At the GGA-PBEsol level, Zr2CuZn (P4/mmm, no. 123) shows a K_0 of 123 GPa. At the GGA-PBEsol level, Mg6AuGa (I4/mmm, no. 139) shows a K_0 of 48 GPa. At the GGA-PBEsol level, Au2Al2S3Se (C2, no. 5) shows a K_0 of 51 GPa. At the GGA-PBEsol level, Mg2Pd2Zn (Immm) shows a K_0 of 93 GPa. According to HISS, RbSnInBr5Cl (P1, no. 1) has a K_0 of 9 GPa. At the HSE level, Ir2CoGa (P4/mmm) (remark: not the ground state; doubtful) shows a K_0 of 252 GPa. At the GGA-PBEsol level, SrAgPd2Ga (I-4m2, no. 119) shows a K_0 of 81 GPa. At the HSEsol level, TaPdRhAl (I4/mmm) shows a K_0 of 235 GPa. At the BLYP+D3(BJ) level, AlGaSeS (Pm) shows a K_0 of 40 GPa. According to r²SCAN, B2AsP (Cm, no. 8) has a K_0 of 156 GPa. At the DFT-LDA level, ZrCoAs (F-43m, no. 216) shows a K_0 of 179 GPa. According to HSE, CsSeO4 (P-1, no. 2) has a K_0 of 11 GPa. At the PET-OMat-S (machine-learned potential) level, Rh2Fe3 (I4/mmm, no. 139) shows a K_0 of 183 GPa. According to HSE, Zn2Ni3Si (R-3m, no. 166) has a K_0 of 158 GPa. According to PET-OMAD-S (machine-learned potential), CsLiSnS2 (C2/m, no. 12) has a K_0 of 19 GPa. At the GGA-PBEsol level, BaSr3Cu2O4Se2 (I4mm, no. 107) shows a K_0 of 72 GPa. According to r²SCAN, TaPt (Cmcm, no. 63) has a K_0 of 252 GPa. According to EAM (force field), ZrTiAg (P4/nmm, no. 129) has a K_0 of 101 GPa. According to r²SCAN, PdIn (Pm-3m, no. 221) has a K_0 of 133 GPa. At the GGA-PBEsol level, Mg3Cu3Ge (R-3m, no. 166) shows a K_0 of 72 GPa. At the BEEF-vdW level, BaZrV2O8 (P-3m1, no. 164) shows a K_0 of 62 GPa. At the PET-OMAD-S (machine-learned potential) level, Ga7P4As3 (R3m, no. 160) shows a K_0 of 72 GPa. According to PET-OMAD-S (machine-learned potential), Ca2AuPd (P4/mmm) has a K_0 of 58 GPa. At the GGA-PBEsol level, V4ZnAlC2 (P-6m2, no. 187) shows a K_0 of 178 GPa. At the GGA-PBEsol level, SrAl2TeSe3 (Aem2, no. 39) shows a K_0 of 31 GPa. According to MACE-MPA-0 (machine-learned potential), RbLiZnO2 (P3m1, no. 156) has a K_0 of 66 GPa. According to PET-OMat-S+D3(BJ) (machine-learned potential), ordered CdCl1.5Br0.5 (Pmm2, no. 25) has a K_0 of 20 GPa. According to PET-OMAD-S (machine-learned potential), CaAuPtGe2 (I-4m2, no. 119) has a K_0 of 96 GPa. At the PET-OMAD-S (machine-learned potential) level, ZrSn2O6 (P-31m, no. 162) shows a K_0 of 187 GPa. At the GGA-PBEsol level, MgAl4 (I4/m, no. 87) shows a K_0 of 70 GPa. At the MACE-MPA-0 (machine-learned potential) level, MgRu2Al3 (P4/mmm, no. 123) shows a K_0 of 130 GPa. According to GGA-PBEsol, MgCdZn3Te5 (Imm2) has a K_0 of 45 GPa.